When rhombohedral Zr₃N₂ [R3m] is calculated with HISS, the electronic density of states near the Fermi level (within about 0.2 eV) is 0.471 states/eV per atom. We ran GGA-PBEsol on a (11-20)-oriented rhombohedral NiAgCu₂ surface [R3m] (3.9 Å thick) and found that its E_vac − E_F is 4.54 eV. We ran r²SCAN on orthorhombic Cs₄Ca₂Cl₄IBr₃ [Amm2] and found that its ΔE_f is -2.39 eV/atom. We ran EAM (force field) on tetragonal Ta₅W₄ [I4/mmm] and found that its lowest optical phonon frequency at Γ (imaginary shown as negative) is 75.41 1/cm.